Calculated properties

Formula  Symmetry  Case  Theory  Remark  Result
Na2SrSnCl6  R3  Ca substituting for Na (site 1 of 2), 1 in 8  GGA-PBEsol  -  calculated max. energy gap near EF 3.263 eV; calculated HOMO-LUMO energy gap ΔEHL 0.000 eV
In2Mg4N  I4_1/amd, No. 141  neutral Va_In, 28-atom supercell  r²SCAN  -  N(E) within ~0.4 eV of EF 0.217 states/eV per atom
As2B4PSb  R3m, No. 160  (11-20) slab, 8.5 Å thick film  GGA-PBEsol  doubtful: the cell isn't fully relaxed  γ_surf 1.46 J m⁻²
Sc2MnPd9  P4/mmm  neutral O interstitial, 24-atom cell  GGA-PBEsol  -  N(E) within ~0.4 eV of EF 0.670 states/eV per atom; spin polarization around the Fermi energy 6.59 %; net spin magnetic moment per cell 8.258 Bohr magnetons; largest atomic spin magnetic moment 3.876 Bohr magnetons
potassium tribromide (KBr3)  R-3m, No. 166  -  r²SCAN  -  unit cell dimension a 5.285 angstrom; unit cell dimension c 23.36 angstrom
gamma-titanium aluminide  -  Ge_Al, sublattice concentration 1/16  LDA  doubtful: it includes the strain energy of another functional's geometry  substitutional energy -0.34 eV
HfSi4TiW2  Pm, No. 6  Ga_Si (site 1 of 4), sublattice concentration 1/16  LDA  doubtful: it includes the strain energy of another functional's geometry  substitutional energy 0.85 eV
BHf3Se3  P2_1/m, No. 11  (010) slab, 5.3 Å thick film  GGA-PBEsol  -  WF 4.22 eV
TaCo2Al  Fm-3m  Ca substituting for Ta, 1 in 8  GGA-PBEsol  -  substitutional energy 1.48 eV
MgPb3S2Se2  R-3m, No. 166  (10-10) slab, 3.6 Å thick film  AM05  -  conduction band minimum below the vacuum level 4.01 eV
NbPt2  Immm, No. 71  (100) slab, 4.2 Å thick film  HSE03+SOC  doubtful: it includes the strain energy of another functional's geometry  γ_surf 2.46 J m⁻²
CsK2Pt2RbTe4  C2, No. 5  -  r²SCAN  -  B0 24 GPa
Ag2K2Se4Ti  C222, No. 21  -  r²SCAN  -  calculated max. energy gap near EF 1.581 eV; calculated HOMO-LUMO energy gap ΔEHL 1.581 eV
FeHf3N  Cmcm, No. 63  -  GGA-PBEsol  -  N(E) within ~0.4 eV of EF 0.696 states/eV per atom
C4Nb2Ti3  C2/m, No. 12  B_C (next to 1 Nb and 5 Ti), sublattice concentration 1/12  HSE  -  N(E) within ~0.4 eV of EF 0.266 states/eV per atom
AlCu2GaO4  P2/m, No. 10  -  HSE  -  unit cell dimension a 5.063 angstrom; lattice parameter b 2.916 angstrom; unit cell dimension c 5.921 angstrom; mass density 5.703 g/cm^3; mean distance to the closest neighbouring atom 1.879 angstrom; average distance d_avg from Ga to the 6 nearest atoms 1.979 angstrom